Simulation summary

r2SCAN ΔSCF on r2SCAN+rVV10 geometries predicts that a Mo atom (in Cl3Mo; bonded to 3 Cl, and to 3 Ir of the surface) of the adsorbed product of the step MoCl4* → MoCl3* + Cl* (earlier: MoCl5 dissociates at its bond to Cl) on bare Ir(111) (coverage 0.98 per nm²) (remark: not checked against measurements; the product may have lower forms; less sure for a transition metal in a compound) has a vacuum-referenced Mo 3d5/2 binding-energy shift from Mo bonded to 6 C in gas-phase molybdenum hexacarbonyl (using the adsorbate-free surface's work function) of -0.60 eV, an initial-state part of the Mo 3d5/2 shift (relative to Mo bonded to 6 C in gaseous hexacarbonylmolybdenum, after adding the adsorbate-free surface's work function) of 2.64 eV and a final-state (screening) part of the Mo 3d5/2 shift (relative to Mo bonded to 6 C in gaseous hexacarbonylmolybdenum, after adding the adsorbate-free surface's work function) of -3.24 eV. RPBE ΔSCF on r2SCAN+rVV10 geometries gives a Mo atom (bonded to 8 C, and to 4 Co of the surface) of intact adsorbed Mo(C6H6)2 on adsorbate-free Co(0001) (adsorbed at a surface density of 1.19 × 10¹⁴ per cm²) (remark: not checked against measurements; partly dissociated, with a bond stretched by over 18%; about the mean of a spin-split line; less sure for a transition metal in a compound) an E_B(Mo 3d5/2) + Φ(adsorbate-free surface) − E_B(Mo 3d5/2 of Mo bonded to 12 C in gas-phase Mo(C6H6)2) of 0.10 eV. all-electron r2SCAN ΔSCF on r2SCAN+rVV10 geometries gives a Mo atom (bonded to O and 4 Cl) of gaseous tetrachlorooxomolybdenum (MoOCl4) (isolated molecule) (remark: its lab check passed, but lacked some of these elements; less sure for a transition metal in a compound) a Mo 3d5/2 binding energy shift referenced to Mo bonded to 6 C in gaseous molybdenum hexacarbonyl of 5.15 eV.